First-principles data

[r2SCAN] Be3ZnSe4 in #215: maximum e_33 over all directions = 0.21 C/m², maximum d_33 over all directions = 1.7 pC/N, highest shear-mode piezoelectric charge coefficient = 3.0 pC/N, magnitude of d_h = 0.0 pC/N, maximum g_33 over all directions = 24.0 mV m/N, max. thickness-mode k² = 0.4 %
[r2SCAN+U and HSE06] Mn4Sr7O12 in #14: ε(0) = 14.5
[r2SCAN + SOC] Ba2PdAs2O8 in #12, conduction-band electrons: maximum PF/τ at 300 K = 17 ×10¹⁰ W/(m K² s), maximum PF/τ at 600 K = 24 ×10¹⁰ W/(m K² s), maximum PF/τ at 900 K = 28 ×10¹⁰ W/(m K² s)
[r2SCAN+rVV10] SeO2 in #135: frequency of the highest phonon mode = 945 cm^-1, highest long-wavelength LO phonon frequency ω_LO = 945 cm^-1, mean vibrational frequency = 367 cm^-1, θ_D (from mean phonon frequency) = 704 K, max. phononic bandgap width = 130 cm^-1, zero-point vibrational energy = 68.2 meV/atom
[r2SCAN] Bi5Gd3O12 in #217 (remark: without LO-TO splitting): highest phonon wavenumber at q = 0 (without LO–TO splitting) = 632 cm^-1
[r2SCAN] Y6SeO12 in #148 (remark: without LO-TO splitting): highest phonon wavenumber at q = 0 (without LO–TO splitting) = 660 cm^-1
[r2SCAN + SOC] VNbCaO6 in #163, p-type conduction: 900 K Seebeck coefficient when doped to 1e+18 carriers per cubic centimeter = 856 uV/K, 900 K Seebeck coefficient when doped to 1e+19 carriers per cubic centimeter = 658 uV/K, 900 K Seebeck coefficient when doped to 1e+20 carriers per cubic centimeter = 460 uV/K, 900 K Seebeck coefficient when doped to 1e+21 carriers per cubic centimeter = 263 uV/K
[r2SCAN] Sm3NaSiS7 in #173: NN Si–S separation = 2.10 Å, NN Na–S separation = 2.71 Å, NN Sm–S separation = 2.84 Å
[HSE06 + SOC] MgCa2Sb2 in #36: intrinsic carrier concentration n_i at T = 600 K = 5e+15 cm^-3, intrinsic carrier concentration n_i at T = 900 K = 1.6e+17 cm^-3
[r2SCAN] SrNiC2 in Amm2: vibrational free energy at 50 K = 72 meV/atom, vibrational free energy at 100 K = 71 meV/atom, vibrational free energy at 200 K = 60 meV/atom, vibrational free energy at 298 K = 42 meV/atom, vibrational free energy at 600 K = -50 meV/atom, vibrational free energy at 1000 K = -225 meV/atom
[HSE06 + SOC] CoSb3 skutterudite, p-type conduction: 300 K Seebeck coefficient when doped to 1e+18 carriers per cubic centimeter = 237 uV/K, 300 K Seebeck coefficient when doped to 1e+19 carriers per cubic centimeter = 78 uV/K, 300 K Seebeck coefficient when doped to 1e+20 carriers per cubic centimeter = 47 uV/K
[HSE06 + SOC] Cd2Mg2Te3Se in #5, p-type conduction: 600 K Seebeck coefficient when doped to 1e+18 carriers per cubic centimeter = 609 uV/K, 600 K Seebeck coefficient when doped to 1e+19 carriers per cubic centimeter = 413 uV/K, 600 K Seebeck coefficient when doped to 1e+20 carriers per cubic centimeter = 228 uV/K, 600 K Seebeck coefficient when doped to 1e+21 carriers per cubic centimeter = 86 uV/K